Simulation summary

L10 NiFe in P4/mmm, transition: Curie; PBE linear response; θ$_{CW}$ (linear response): 1391 K; spin-wave bandwidth (linear response): 365 meV
Cu$_3$LiSe$_3$ in P2$_1$/m; r2SCAN+rVV10; mass per unit volume: 5.56 g/cm³; atomization energy per atom: 3.57 eV/atom; D(E$_F$): 0.455 per eV per atom